Computed values

## InCu3 (Pmmn, orthorhombic)
r2SCAN meta-GGA results
ε_2^inter(0.5 eV): 55
ε_2^inter(0.75 eV): 28
ε_2^inter(1 eV): 12
ε_2^inter(1.25 eV): 6.2
ε_2^inter(1.5 eV): 4.0
ε_2^inter(2 eV): 2.4